Calculated properties

Mg$_3$Pd$_7$P$_4$ [C2/m, monoclinic] was studied in r2SCAN, where its ΔH$_f$ equals -0.60 eV atom⁻¹.
Within r2SCAN, RbK2YV2O8 [P-3m1, #164] is found to have a ΔH$_f$ of -2.81 eV atom⁻¹.